Simulation summary

formula & space group & case & functional & remark & result \\
\hline
tetragonal Ca2 O4 V1 & I4/mmm & constrained to the Sr$_{2}$VO$_{4}$ lattice & DFT (LDA) & - & density of states within about 0.2 eV of the Fermi energy 0.326 states/eV per atom; spin polarisation in the vicinity of the Fermi level 80.26 %; maximum spin magnetic moment on a single atom 0.577 μ_B \\
MgHfRuRh & F-43m & - & DFT-r2SCAN & - & density of states within about 0.2 eV of the Fermi energy 0.529 states/eV per atom; mean carrier speed at the Fermi energy 5.927 10⁵ m/s; intraband plasma frequency ω$_{p}$ (isotropic average) 5.813 eV; direction-averaged ρλ 9.231 10⁻¹⁶ Ω m² \\
RhPdZnAl & P4mm & +1.5% uniaxial strain along [110] & MS2 & - & density of states within about 0.2 eV of the Fermi energy 0.275 states/eV per atom; mean carrier speed at the Fermi energy 6.278 10⁵ m/s \\
tetragonal Cu1 Mo1 Ti1 & P4/nmm & - & TM & - & density of states within about 0.2 eV of the Fermi energy 0.512 states/eV per atom \\
monoclinic Ge1 Pb5 Sn2 & Pm & +1.5% isotropic strain within the (001) plane & DFT-PBEsol & - & density of states within about 0.2 eV of the Fermi energy 0.235 states/eV per atom; total energy per atom referenced to zero strain 3.218 meV per atom; mean in-plane stress (negative in compression) 0.884 GPa \\
tetragonal Nb1 Pt2 Zn3 & P4/mmm & - & r2SCAN+rVV10 & - & density of states within about 0.2 eV of the Fermi energy 0.291 states/eV per atom \\
CrB-type nickel monoboride & - & - & HISS & - & density of states within about 0.2 eV of the Fermi energy 0.175 states/eV per atom; mean carrier speed at the Fermi energy 7.403 10⁵ m/s \\
tetragonal In1 Mo1 Zr2 & P4/mmm & - & DFT-PBEsol & - & density of states within about 0.2 eV of the Fermi energy 0.624 states/eV per atom; mean carrier speed at the Fermi energy 3.833 10⁵ m/s; Hill-averaged shear modulus G$_{H}$ 47.11 GPa; Hill-averaged Young's modulus 125.8 GPa; elastic stiffness coefficient c$_{11}$ 210.1 GPa; elastic stiffness coefficient c$_{12}$ 97.41 GPa \\
orthorhombic Hf1 P1 Se1 & Immm & - & DFT (LDA) & - & density of states within about 0.2 eV of the Fermi energy 0.140 states/eV per atom \\
monoclinic As1 Ge5 Nb3 & C2 & - & DFT-r2SCAN & - & density of states within about 0.2 eV of the Fermi energy 0.318 states/eV per atom \\
CuAgBa₂Sb₂ & P6̄m2 & at the lattice parameters of Ba₂AgCuAs₂ & DFT-r2SCAN & - & density of states within about 0.2 eV of the Fermi energy 0.101 states/eV per atom \\
tetragonal ordered Hf$_{0.5}$Ti$_{0.5}$Ag & P4mm & - & PBEsol+SOC & - & density of states within about 0.2 eV of the Fermi energy 0.583 states/eV per atom; mean carrier speed at the Fermi energy 4.089 10⁵ m/s \\
Ta2Nb2CN & P-3m1 & - & DFT-r2SCAN & - & density of states within about 0.2 eV of the Fermi energy 0.375 states/eV per atom; intraband plasma frequency ω$_{p}$ (isotropic average) 5.230 eV; in-plane Drude plasma frequency 4.946 eV; unscreened plasma frequency along c 5.757 eV; direction-averaged ρλ 11.76 10⁻¹⁶ Ω m²; bulk resistivity × MFP, basal plane 12.79 10⁻¹⁶ Ω m² \\
CaYIr4 & F-43m & - & WC & - & density of states within about 0.2 eV of the Fermi energy 0.896 states/eV per atom \\
BaLi3 & Pmmm & on the lattice of BaMg3 & DFT-PBEsol & doubtful & density of states within about 0.2 eV of the Fermi energy 0.803 states/eV per atom; mean carrier speed at the Fermi energy 3.686 10⁵ m/s \\
tetragonal Ga1 Ge1 Ni1 & P4/nmm & - & DFT-PBEsol & - & density of states within about 0.2 eV of the Fermi energy 0.388 states/eV per atom; Hill-averaged shear modulus G$_{H}$ 56.21 GPa; Hill-averaged Young's modulus 145.1 GPa; elastic stiffness coefficient c$_{11}$ 176.8 GPa; elastic stiffness coefficient c$_{12}$ 74.68 GPa; elastic stiffness coefficient c$_{13}$ 72.02 GPa \\
hexagonal Cd1 Ga1 Y1 & P6$_{3}$mc & P = 4 GPa & MS1 & - & density of states within about 0.2 eV of the Fermi energy 0.164 states/eV per atom \\
trigonal C1 Ga1 Hf1 Ta1 & P$\bar{3}$m1 & -1% isotropic strain within the (11$\bar{2}$0) plane & OFR2 & - & density of states within about 0.2 eV of the Fermi energy 0.291 states/eV per atom \\
monoclinic Ag1 Al1 F6 Na1 & C2 & - & SOGGA & - & density of states within about 0.2 eV of the Fermi energy 0.837 states/eV per atom \\
monoclinic As1 In4 N3 & Pm & - & v2-sregTM & - & density of states within about 0.2 eV of the Fermi energy 0.091 states/eV per atom \\
hexagonal Mg3 Pt1 Si2 Y3 & P$\bar{6}$2m & - & SCAN & - & density of states within about 0.2 eV of the Fermi energy 0.357 states/eV per atom \\
Mo (molybdenum) & - & +1.6% biaxial strain parallel to (110), zero out-of-plane strain & DFT-HSE06 & - & density of states within about 0.2 eV of the Fermi energy 0.450 states/eV per atom; mean carrier speed at the Fermi energy 9.360 10⁵ m/s \\
tetragonal Ir1 Nb1 & P4/mmm & uniaxial strain ∥ [100]: -0.5% & DFT-PBEsol & - & density of states within about 0.2 eV of the Fermi energy 0.811 states/eV per atom; mean carrier speed at the Fermi energy 6.217 10⁵ m/s; total energy per atom referenced to zero strain 0.586 meV per atom; applied uniaxial stress (σ > 0 for tension) -1.959 GPa \\
CuSn2 & Fm-3m & on the lattice of IrSn2 & DFT-PBEsol & doubtful & density of states within about 0.2 eV of the Fermi energy 0.486 states/eV per atom; mean carrier speed at the Fermi energy 10.83 10⁵ m/s \\
orthorhombic Cu2 Ti1 & Cmcm & - & DFT (LDA) & - & density of states within about 0.2 eV of the Fermi energy 0.549 states/eV per atom \\
cubic Ag1 Mg1 Sn1 & F$\bar{4}$3m & - & AM05+SOC & - & density of states within about 0.2 eV of the Fermi energy 0.353 states/eV per atom; mean carrier speed at the Fermi energy 9.642 10⁵ m/s \\
orthorhombic Ge1 Pd2 Sb1 & Pmc2$_{1}$ & constrained to the Rh$_{2}$GeSb lattice & DFT-PBEsol & - & density of states within about 0.2 eV of the Fermi energy 0.451 states/eV per atom \\
rocksalt mercury sulfide & - & - & DFT-PBEsol & - & density of states within about 0.2 eV of the Fermi energy 0.465 states/eV per atom; mean carrier speed at the Fermi energy 5.873 10⁵ m/s \\
cubic Cu1 Hf1 Sn1 & F$\bar{4}$3m & constrained to the HfIrSn lattice & DFT-HSE06 & - & density of states within about 0.2 eV of the Fermi energy 0.441 states/eV per atom; mean carrier speed at the Fermi energy 6.654 10⁵ m/s \\
B2 cobalt monosilicide & - & - & HSE12s & - & density of states within about 0.2 eV of the Fermi energy 0.117 states/eV per atom; spin polarisation in the vicinity of the Fermi level 37.19 %; maximum spin magnetic moment on a single atom 1.194 μ_B \\
cubic Ag4 In1 Sr1 & F$\bar{4}$3m & constrained to the SrPt$_{4}$In lattice & DFT-HSE06 & - & density of states within about 0.2 eV of the Fermi energy 0.387 states/eV per atom \\
orthorhombic Ca2 Si1 Zn1 & Amm2 & - & r2SCAN-L & - & density of states within about 0.2 eV of the Fermi energy 0.491 states/eV per atom; mean carrier speed at the Fermi energy 3.559 10⁵ m/s \\